Al4TeSeS2 (space group P3m1), Hg substituting for Al (site 1 of 4), 1 in 16
functional: PBE+D3(BJ)
energy of substitution: 1.50 eV

ordered Sn$_{0.1}$Si$_{0.4}$Ge$_{0.5}$ (space group Cm, monoclinic), P on the Ge site (next to 4 Si), 1-in-15 replacement
functional: PET-MAD-S 1.6 (machine-learned potential)
energy of substitution: 0.26 eV

indium phosphide (InP), Hg on the In site, 1-in-16 replacement
functional: revPBE+D3(BJ)
remark: doubtful: it includes the strain energy of another functional's geometry
energy of substitution: 1.52 eV

yttrium scandium nitride (YSc$_{2}$N$_{3}$) (space group Pmmm, orthorhombic), Mg on the Y site, 1-in-4 replacement
functional: GGA-PBE
remark: doubtful: it includes the strain energy of another functional's geometry
energy of substitution: 2.80 eV